| compound | symmetry | theory | volume [Å³ per atom] |
|---|---|---|---|
| BiAsO3 | P21/m | r2SCAN+rVV10 | 14.0 |